Calculated properties

Mo2S3Se (P-3m1), neutral Se vacancy, 36-atom cell, from the pure elements | PET-OMat-S (machine-learned potential) (remark: doubtful: it includes the strain energy of another functional's geometry) | formation energy: 2.30 eV
rhombohedral zirconium tantalum carbide (Zr₃TaC₄) (R-3m), neutral Zr-on-Ta antisite, 32-atom simulation cell, with respect to the elemental phases | SCAN (remark: doubtful: it includes the strain energy of another functional's geometry) | formation energy: -0.71 eV
cubic intermetallic ThPt₂ (Fd-3m), neutral Th-on-Pt antisite, 24-site supercell, μ_Pt at the Pt-rich limit | DFT-PBEsol | formation energy: 5.70 eV
Ta3NbO10 (Pm), neutral Nb interstitial, 28-atom cell, from the pure elements | DFT-PBEsol (remark: doubtful: it includes the strain energy of another functional's geometry) | formation energy: 2.33 eV